## RbSCN (space group Cm)
r2SCAN+rVV10 results
crystallographic density Dx: 2.59 g/cm3
E_hull (compound itself excluded from the hull): 48 meV/atom
cohesive energy: 4.62 eV/atom

## Ca6Ti5GeO18 (space group P21)
r²SCAN results
electronic part of the relative permittivity (εel): 5.33
lowest optical phonon frequency at Γ: 100 cm^-1
maximum zone-center phonon frequency with LO-TO splitting: 819 cm^-1
mean polar phonon frequency: 122 cm^-1